| formula | functional | Mo-N distance in the transition state (breaking bond) [Å] | magnitude of the transition state's imaginary frequency (rigid slab) [cm-1] | net Bader charge on the adsorbate in the transition state [e] | zero-point correction to the forward barrier [eV] |
|---|---|---|---|---|---|
| reaction Mo((CH3)3CN)2(N(CH3)2)2* → Mo((CH3)3CN)2(N(CH3)2)* + N(CH3)2* on Mo(111) | rev-vdW-DF2 | 2.62 | 91 | -2.05 | 0.04 |